Compound	System	Functional	Remark	Log10 of the uptake rate on H-terminated SiGe over that on SiO2 (150 °C)	Log10 of the uptake rate on H-terminated SiGe over that on SiO2 (250 °C)	Log10 of the uptake rate on H-terminated SiGe over that on SiO2 (350 °C)
Si0.5Ge0.5(100)-(2×1), with one H on each dimer atom versus amorphous SiO2 with 4.1 OH per nm²	initial uptake of Mo(CO)6 with no inhibitor, at 10 Pa precursor	transition-state theory on ωB97M-V//r²SCAN+rVV10 (no better than guessing on published processes)	r2SCAN+rVV10 missed its lab check on sticking probabilities; first steps on ideal surfaces, not a film's selectivity; one patch of a glass that a learned potential made; the slab has a lower form; this approach missed its lab check on selectivity	-6.0	-4.6	-3.6